{"formula": "NiAu2Zn3", "sg": "P4/mmm", "xc": "HSE06", "bulk modulus B [GPa]": 130}
{"formula": "In3AlO6", "sg": "R-3", "case": "Cd substituting for Al (site 1 of 2), 1 in 4", "xc": "LDA+U", "total magnetization of the cell [μ_B]": 0.999, "maximum local spin moment [μ_B]": 0.106}
{"formula": "hexagonal WC", "case": "La_W, 1 out of 18", "xc": "rev-vdW-DF2", "remark": "doubtful: it includes the strain energy of another functional's geometry", "substitutional energy [eV]": 7.2}
{"formula": "VCr2Mn", "sg": "I4/mmm", "case": "(100) surface plane, slab thickness = 10.0 Å", "xc": "r²SCAN", "calculated band gap [eV]": 0.0}
{"formula": "D019 MoCo3", "sg": "P63/mmc", "case": "Al substituting for Mo, 16.7% Al", "xc": "r²SCAN", "DOS within ~0.4 eV of E_F [states/eV per atom]": 0.766, "spin polarization near the Fermi level [%]": -21.51, "total magnetization of the cell [μ_B]": 9.075, "maximum local spin moment [μ_B]": 0.788}
{"formula": "Pt4NiAg", "sg": "P4/mmm", "case": "(101) surface plane, slab thickness = 10.7 Å", "xc": "PBEsol", "surface energy per unit area [J m⁻²]": 2.1}
{"formula": "Li2PdBr6", "sg": "P-31m", "case": "sheet, 2 layers", "xc": "HSEsol", "calculated smallest valence-to-conduction band gap at the same k-point [eV]": 2.329}
{"formula": "B2 MoW", "xc": "LDA", "DOS within ~0.4 eV of E_F [states/eV per atom]": 0.545}
{"formula": "Cd3Zn5S5Se3", "sg": "P1", "case": "neutral v_Se (next to 4 Zn), calculated in a cell of 32 atoms", "xc": "r2SCAN+D3(BJ)", "calculated widest band gap in the vicinity of the Fermi level [eV]": 1.694, "calculated HOMO-LUMO gap [eV]": 1.694}
{"formula": "MnCo2", "sg": "Cmcm", "case": "(001) surface, 3.9 Å film", "xc": "r²SCAN", "DOS within ~0.2 eV of E_F [states/eV per atom]": 0.543, "spin polarization near the Fermi level [%]": -42.66, "maximum local spin moment [μ_B]": 3.824}
{"formula": "CdAl2SnO6", "sg": "P-3m1", "case": "In_Cd, 1 out of 4", "xc": "LDA", "remark": "doubtful: it includes the strain energy of another functional's geometry", "substitutional energy [eV]": -3.0}
{"formula": "Mn3Co4Si", "sg": "I4/mmm", "case": "Ti substituting for Mn (site 1 of 2), 1 in 12", "xc": "r²SCAN", "remark": "doubtful", "substitutional energy [eV]": -1.0}
{"formula": "BaLaNO", "sg": "R3m", "case": "(11-20) surface plane, slab thickness = 5.7 Å", "xc": "MACE-MPA-0 (machine-learned potential)", "surface energy per unit area [J m⁻²]": 0.9}
{"formula": "RbKAgP", "sg": "P21/m", "case": "neutral Rb-on-Ag antisite, 32-atom cell", "xc": "AM05", "calculated widest band gap in the vicinity of the Fermi level [eV]": 0.754, "calculated HOMO-LUMO gap [eV]": 0.754}
{"formula": "La4Ag2O", "sg": "I4/mmm", "case": "(100) surface, 12.4 Å film", "xc": "WC", "DOS within ~0.2 eV of E_F [states/eV per atom]": 1.158}
{"formula": "SrCu2O2", "sg": "I4_1/amd", "case": "Fe_Cu, 1 out of 12", "xc": "GAM", "remark": "doubtful: it includes the strain energy of another functional's geometry", "substitutional energy [eV]": 0.7}
{"formula": "MoCuAl4", "sg": "I4/mmm", "xc": "r²SCAN", "unit cell dimension a [angstrom]": 6.175, "lattice parameter c [angstrom]": 5.510}
{"formula": "HfNb2V3N6", "sg": "P3m1", "case": "neutral Hf_Nb (site 2 of 2), calculated in a cell of 48 atoms", "xc": "r²SCAN", "DOS within ~0.4 eV of E_F [states/eV per atom]": 0.364}
{"formula": "TaPd6Cu5", "case": "thin film exposing the (010) face, ~12 Å slab cut parallel to {110} of the tetragonal parent structure, with Ag occupying the outermost Cu sites", "xc": "LDA", "vacuum work function [eV]": 4.8}
{"formula": "B4NP2As", "sg": "Cm", "case": "Zn substituting for B (next to 3 As and 1 P), 1 in 16", "xc": "HISS", "DOS within ~0.4 eV of E_F [states/eV per atom]": 0.015}
{"formula": "MnAl", "sg": "P4/mmm", "case": "Ni_Mn, Ni doping level: 25%", "xc": "PBEsol", "DOS within ~0.4 eV of E_F [states/eV per atom]": 0.785, "spin polarization near the Fermi level [%]": -60.17, "total magnetization of the cell [μ_B]": 4.832, "maximum local spin moment [μ_B]": 1.659}
{"formula": "Mg2RhSn", "sg": "P6_3/mmc", "case": "Ni_Rh, 1 out of 8", "xc": "r²SCAN", "DOS within ~0.4 eV of E_F [states/eV per atom]": 0.325}
{"formula": "Ag3Cd", "sg": "Pm-3m", "xc": "MS2", "DOS within ~0.4 eV of E_F [states/eV per atom]": 0.264}
{"formula": "Sc3Pd2Zn3", "sg": "P-62m", "xc": "MACE-MPA-0 (machine-learned potential)", "ΔE_f [eV/atom]": -0.6}